amorphous mixed oxide of indium, gallium and zinc in the atomic proportions 1:4:1, In atom (bonded to 6 O at 2.11 to 2.55 Å), pristine, quenched model 5 by r²SCAN (remark: such values missed their lab check, which had only other elements; a learned potential made the glass) => quadrupole coupling C_Q of ¹¹⁵In 162 MHz, field-gradient asymmetry η 0.47
Ru (ruthenium) (space group P6_3/mmc), ordered alloy with nickel at a site fraction x = 1/16 on the ruthenium sublattice, Ru15Ni (P-6m2), uncharged cell, stretched in the [0001] direction with all other strains free to relax by r²SCAN (remark: not checked against measurements; run without spin, though a magnetic state lies lower at the highest stress; earlier instabilities weren't tested; the pure host has one before its peak) => ideal tensile strength (first peak of the true stress) 37.3 GPa, engineering tensile strain at the peak stress 10 %, change in the ideal tensile strength from the pure host's -17.9 %
surface reaction of hexafluoroacetylacetonate* with O* forming CF3C(O)CC(CF3)O* + OH* on the Ir(100) surface, hfac: hexafluoroacetylacetonate by harmonic transition-state theory on optB88-vdW//rev-vdW-DF2 (remark: the same calculation in rev-vdW-DF2 missed its lab check on barriers; the barrier may be too low, as DFT didn't follow the whole path) => log10 of the forward rate constant in s⁻¹ (200 °C, per site at unit coverages) 3.4, log10 of the forward rate constant in s⁻¹ (300 °C, per site at unit coverages) 5.1, log10 of the forward rate constant in s⁻¹ (400 °C, per site at unit coverages) 6.2, log10 of the backward rate constant in s⁻¹ (300 °C, per site at unit coverages) 3.6
inward hopping of H at the Pt (111) facet, hydrogen at 2.1 atoms per nm², moving from its lowest energy minimum at depths up to 2.15 Å to its lowest at depths of 2.15 to 4.3 Å by RPBE on rescaled rev-vdW-DF2 geometries (remark: not checked against measurements; not the effective barrier, as the route passes a lower minimum that would trap the atom) => energy of the saddle point relative to the starting site (without zero-point energy) 0.32 eV
GaAs (gallium arsenide), Si-on-As substitution neighboring an As monovacancy (Si_{As}–V_{As}), charge-state-specific ground-state geometry by DD-r2SCAN => relaxation volume (charge +2, Fermi level at the valence band top) 20.4 Å³, relaxation volume (charge +2, Fermi level at the conduction band bottom) 56.9 Å³, slope of the formation energy with tensile biaxial strain in the (001) plane (charge +2, Fermi level at the valence band top, minimum over orientations) -117 meV/%, slope of the formation energy with tensile biaxial strain in the (001) plane (charge +2, Fermi level at the valence band top, maximum over orientations) -94 meV/%, slope of the formation energy with tensile strain under uniaxial stress along [110] (charge +2, Fermi level at the valence band top, minimum over orientations) -59 meV/%, slope of the formation energy with tensile strain under uniaxial stress along [110] (charge +2, Fermi level at the valence band top, maximum over orientations) -39 meV/%
bare Al(111) slab, surface Al atom (bonded to 6 Al, and to Cl and W of the adsorbate; 0.3 Å above the adsorbate-free surface's top heavy atom) beside the adsorbed product of the step WCl5 → WCl4* + Cl*, adsorbed at a surface density of 0.91 × 10¹⁴ per cm² by PBEsol ΔSCF on r2SCAN+rVV10 geometries (remark: its lab check passed, but had no case like this; the product may have lower forms) => core-level Al 2p3/2 binding energy (from the Fermi level, calibrated to one measured line) 73.18 eV, core-level Al 2p3/2 binding-energy shift (relative to the substrate's own line) 0.54 eV
Si on Ta's site in amorphous Ta39Al14N47, mean over sites by RPBE on r2SCAN geometries (remark: not checked against measurements; a learned potential made the glass; some hops don't start from their lowest state; sites were chosen for an easy hop of the host's atom) => barrier to hop into a neighbouring Ta vacancy 0.65 eV
beta-silicon nitride, C-on-Si substitution neighboring a Mg-on-Si substitution (C_{Si}–Mg_{Si}), charge-state-specific ground-state geometry by r²SCAN (remark: not checked against measurements) => relaxation volume (charge -2, Fermi level at the valence band top) 5.4 Å³, relaxation volume (charge -2, Fermi level at the conduction band bottom) 0.8 Å³, slope of the formation energy with tensile biaxial strain in the (001) plane (charge -2, Fermi level at the valence band top) -182 meV/%, slope of the formation energy with tensile strain under uniaxial stress along [100] (charge -2, Fermi level at the valence band top, minimum over orientations) -155 meV/%, slope of the formation energy with tensile strain under uniaxial stress along [100] (charge -2, Fermi level at the valence band top, maximum over orientations) 70 meV/%
HfO2/SiO2 gate stack on Si(110), O atom (bonded to 2 Si at 1.57 to 1.59 Å with an angle of 161°; 2.3 Å from the defect's centre; 0.2 Å into the amorphous HfO2 from the SiO2/HfO2 interface nearest the channel's lower face) at interstitial H (charge -1; 0.3 Å into the amorphous HfO2 from the SiO2/HfO2 interface nearest the channel's lower face) in a stack by HSE06 ΔSCF (remark: atoms' shifts narrowly missed their lab check; one small model of the interface) => core-level O 1s binding-energy shift (relative to the same atom without the defect) -0.90 eV
amorphous mixed oxide of indium, gallium and zinc in the atomic proportions 4:1:1, In atom (bonded to 6 O at 2.14 to 2.48 Å), pristine, quenched model 7 by HSE06 on r2SCAN geometries (remark: such values missed their lab check, which had only other elements; a learned potential made the glass) => quadrupole coupling C_Q of ¹¹⁵In 191 MHz
F-terminated amorphous HfO2 (6.7 F nm⁻²), N atom (bonded to H and 2 Si, and to Hf of the surface) of intact adsorbed SiMe3(NHSiMe3), adsorbed at a surface density of 0.84 × 10¹⁴ per cm² by PBEsol ΔSCF on r2SCAN+rVV10 geometries (remark: its lab check passed, but had no case like this; one small patch, and a learned potential made the glass; the surface is metastable, as it has a lower form) => core-level N 1s binding energy (from the vacuum level of the adsorbate-free surface, calibrated to one measured line) 404.05 eV
Ga-Zn-O in the amorphous phase (Ga:Zn at. ratio 1:1), Zn atom (with a share of the trapped electrons; neighbours O at 1.93, 2.00 and 2.12 Å; nearest metal Ga at 2.56 Å; 1.77 Å from the defect) at an O vacancy (charge 0; the missing O was bonded to 1 Ga and 2 Zn; nearest metals Ga at 1.5 Å, Zn at 1.8 Å, Zn at 2.1 Å, Ga at 2.8 Å and Ga at 3.3 Å) by LAK on r2SCAN geometries (remark: such values missed their lab check; a learned potential made the glass) => quadrupole coupling C_Q of ⁶⁷Zn 21.0 MHz, field-gradient asymmetry η 0.64
bare Ge(100) p(2×2) surface with tilted dimers, Cl atom (bonded to Ge of the surface) of the adsorbed product of the step ZrCl4 → ZrCl3* + Cl*, adsorbed at a surface density of 0.78 × 10¹⁴ per cm² by PBEsol ΔSCF on r2SCAN+rVV10 geometries (remark: its lab check passed, but had no case like this; the product may have lower forms) => core-level Cl 2p3/2 binding energy (from the vacuum level of the adsorbate-free surface, calibrated to one measured line) 203.02 eV
a-Al2O3/a-InGaZn4O7 stack, O atom (bonded to 2 Al at 1.75 to 1.84 Å and 1 In at 2.23 Å; 1.3 Å into the amorphous Al2O3 from the interface) in a stack by r2SCAN ΔSCF on HSE06 geometries (remark: atoms' shifts narrowly missed their lab check; one small model of the interface) => core-level O 1s binding-energy shift (relative to the mean line inside the amorphous Al2O3) -0.34 eV
a-HfO2/a-SiO2 stack, O atom (bonded to 4 Hf at 2.06 to 2.65 Å; 2.5 Å from the defect's centre; 5.2 Å into the amorphous HfO2 from the interface) at interstitial H (charge +1; 4.0 Å into the amorphous HfO2 from the interface) in a stack by r2SCAN ΔSCF on HSE06 geometries (remark: atoms' shifts narrowly missed their lab check; one small model of the interface; includes a wider rearrangement of the stack) => core-level O 1s binding-energy shift (relative to the same atom without the defect) -0.08 eV
gas-phase insertion reaction of GeH2 with MoOCl4 giving MoO(GeH2Cl)Cl3 by ωB97X-D3(BJ) => Mo-Cl distance (reacting bond in the first reactant) 2.27 Å, Mo-Cl Mayer bond order (reacting bond in the first reactant) 1.09, Hirshfeld charge on the Mo in the first reactant 0.82 e
the aqueous oxidation of the Ge-Ge bond of Ge(OGeH3)3-GeH3 (a cluster model of germanium under its native oxide) by HO2⁻, 3 further explicit waters, etchant at 1 mol/L, multistep oxidation by PBE0-D3(BJ)/SMD//B3LYP-D4 (remark: this method missed its lab check; ωB97M-V's barriers for Ge and SiGe are far above those from measured etch rates) => Gibbs energy barrier at 25 °C (largest rise from the reactants or any minimum reached first) 63.5 kJ/mol, log10 of the Eyring rate per bond in s⁻¹ (25 °C, 1 mol/L of etchant) 1.7
Ga grain-boundary diffusion in fcc Cu along the Σ5 (310)[001] symmetric tilt boundary by RPBE (remark: the same calculation in r2SCAN missed its lab check) => migration barrier of the pair of substitutional Ga and a vacancy on Cu sites (along [001]) 0.56 eV, migration barrier of the pair of substitutional Ga and a vacancy on Cu sites (along [1-30]) 0.68 eV, migration barrier of the Ga interstitial or interstitialcy (along [001]) 0.40 eV, migration barrier of the Ga interstitial or interstitialcy (along [1-30]) 0.61 eV
am-In2O3, O atom (bonded to 4 In; to 3 In without the defect; 2.72 Å from the defect) at an O vacancy (charge 0; the missing O was bonded to 3 In; nearest metals In at 1.9 Å, In at 2.0 Å, In at 2.3 Å, In at 2.5 Å and In at 3.4 Å) by r²SCAN (remark: such values missed their lab check; a learned potential made the glass; it may ionize in a larger cell; includes a lasting rearrangement of the glass) => quadrupole coupling C_Q of ¹⁷O 4.01 MHz, field-gradient asymmetry η 0.39
rhombohedral lanthanum aluminate, Pd interstitial (Pd_{i}) by HSE06 (remark: a lower state may be missing; less sure for a partly filled d or f shell; r2SCAN misplaces the host's 4f levels; the host's gap may be too narrow; this method missed its lab check) => transition level above valence band (+2/+1) 2.73 eV, transition level below conduction band (+2/+1) 2.75 eV, transition level above valence band (+1/0) 3.49 eV, transition level below conduction band (+1/0) 1.99 eV
alpha-alumina, F-on-O substitution neighboring a Zr-on-Al substitution (F_{O}–Zr_{Al}), charge +1, spin 1/2, about C1 symmetry, nucleus: Zr with 5 O at 1.99 to 2.16 Å and 1 F at 2.12 Å, part of the defect and with the most spin by PBEsol on HSE06 geometries (remark: hardly checked against measurements for such a metal; the orbital term is left out, and may be large; the isotropic part lacks core polarization) => axial ⁹¹Zr hyperfine coupling b (A∥ = a + 2b) 25.5 MHz
amorphous In-Zn oxide (In:Zn = 1:5), O atom (neighbours Zn at 1.96 Å (which has 4 O), Zn at 2.01 Å (4 O), Zn at 2.06 Å (4 O), Zn at 2.08 Å (5 O)), defect-free, quenched sample 3, 1 eV broadening, energy scale calibrated to ZnO's measured peak by r2SCAN with a full core hole (remark: not checked against measurements; a learned potential made the glass) => peak cross-section of the O K-edge absorption (1st of 3 peaks) 1.32 Mb, peak cross-section of the O K-edge absorption (2nd of 3 peaks) 0.76 Mb, peak cross-section of the O K-edge absorption (3rd of 3 peaks) 0.48 Mb
α-cristobalite SiO2(101) with 4.9 single silanols per nm², band of the O-H stretch of weakly hydrogen-bonded OH bonded to Si (the higher in wavenumber of 2 such; 2 modes per cell) at the reacting site before the step O-SiMe3* + Si2Cl6 → O-Si(SiCl3)Cl2* + SiMe3Cl (earlier: SiMe3(NMe2) binds at O-H and loses NMe2 as HNMe2; SiCl3 = trichlorosilyl), 1.6 nm² cell by r2SCAN+rVV10 (remark: such values missed their lab check in r2SCAN+rVV10) => harmonic wavenumber (intensity-weighted mean) 3751 cm-1, harmonic wavenumber with D in place of H 2732 cm-1
Ni(CH2CHCH2)2* → Ni(CH2CHCH2)(CH2CHCH)* + H* on Si-terminated NiSi2(111) with 15.6 Si/nm² preadsorbed, 1.15 nm² surface supercell by optB88-vdW//rev-vdW-DF2 (remark: the same calculation in rev-vdW-DF2 missed its lab check on clean surfaces' barriers; the surface itself rearranges; the layer rearranges into a higher form than its reference, and a lower one may exist) => activation barrier from the adsorbed reactant 0.86 eV, energy of the transition state relative to the gas-phase reactant -1.23 eV, energy of the transition state less that on the clean surface, both relative to the gas 0.38 eV
metal-ferroelectric-metal stack of (111)-oriented Pca2_1 Hf0.5Zr0.5O2 and Pt(111) electrodes at zero bias, 8-cation-layer film, cation-ordered, fcc Pt electrodes strained to the film's lattice, monodomain, sharp interfaces, polarization referenced to the cubic fluorite phase by LDA on r2SCAN+rVV10 geometries (remark: the same calculation in r2SCAN+rVV10 missed its lab check; an electrode reconstructed; includes any change in the interface's bonding) => change in the electron barrier on polarization switching (pointing away from the electrode minus toward it) 0.03 eV
CH2/CoSi2(111) (Si termination, CH3 precoverage 5.4 nm⁻²), 1.12 nm² surface supercell by rev-vdW-DF2 (remark: this method missed its lab check on clean surfaces; the surface itself rearranges) => formation energy (against CH4(g) and H2(g)) 0.82 eV, change in adsorption energy from the clean surface (positive if weaker) 0.03 eV
shorted capacitor of monoclinic (P21/c) Hf0.5Zr0.5O2 (001) between O-ended IrO2(100) electrodes, 8 cation planes thick, ordered alloy, clamped to the polar phase's lattice, twofold axis a along the polar phase's long axis, rutile IrO2 strained to fit the film, abrupt single-domain model, planes counted from an interface, mean of both sides by r2SCAN+rVV10 (remark: not checked against measurements) => density of states at the Fermi level in cation plane 1 0.042 per eV per cation, density of states at the Fermi level in cation plane 2 0.0016 per eV per cation, density of states at the Fermi level in cation plane 3 0.00016 per eV per cation, density of states at the Fermi level in cation plane 4 1.04e-05 per eV per cation
H-saturated Si(100)-2×1 (two H per dimer, one on each Si), band of the O-C stretch of CH3 bonded to O (mixed with the rock of CH3 bonded to O; one mode per cell) at the reacting site after the step Si-H* + Hf(MeCp)2Me(OMe) → Si-Hf(MeCp)2(OMe)* + CH4, 1.2 nm² supercell by r2SCAN+rVV10 (remark: not checked against measurements; the product may have lower forms) => infrared intensity (per cell, field normal to the surface) 6.5 km/mol
α-AlF3(11-20), reaction AlI* + F* + SiI4(g) → AlI2* + SiFI3(g) at a top Al atom (originally bonded to 5 F), 1.39 nm² cell by HSE06-D3(BJ)//r2SCAN+rVV10 (remark: not checked against measurements; a state may be metastable) => reaction energy of the ligand's uptake 0.37 eV
In-Ga-O in the amorphous phase (In:Ga at. ratio 2:1), In atom (neighbours O at 2.09, 2.15, 2.16, 2.23 and 2.27 Å; nearest metal Ga at 3.12 Å; 3.55 Å from the defect) at an O vacancy (charge +2; the missing O was bonded to 2 In and 1 Ga; nearest metals Ga at 2.0 Å, In at 2.2 Å, In at 2.6 Å, In at 3.0 Å and Ga at 3.4 Å) by r²SCAN (remark: not checked against measurements; a learned potential made the glass; without the cell's charged background, about 0.2 eV higher per unit of positive charge; with the core hole its sign may differ) => initial-state In 1s binding-energy shift (relative to its element's mean in the defect-free film) 0.30 eV, initial-state In 1s binding-energy shift (relative to the same atom without the defect) 0.46 eV
reactant complex of the gas-phase abstraction Rh(MeCp)(chd) + OH → Rh(cyclo[C(CH2)CHCHCHCH])(chd) + H2O, doublet; chd: 1,3-cyclohexadiene by PW6B95-D3(BJ)//ωB97X-D3(BJ) (remark: not checked against measurements) => enthalpy at 298 K relative to the separated reactants -78.1 kJ/mol
bare (010) β-Ga2O3, Cl atom (in BCl2; bonded to B, and to Ga of the surface) of reacted BCl3 (split into BCl2 (on Ga and O) and Cl (on Ga)), adsorbed at a surface density of 0.73 × 10¹⁴ per cm² by HSE06 ΔSCF on r2SCAN+rVV10 geometries (remark: not checked against measurements; the surface is metastable, as it has a lower form; other products may be lower) => core-level Cl 2p3/2 binding-energy shift (relative to Cl bonded to B in gaseous BCl3) -1.09 eV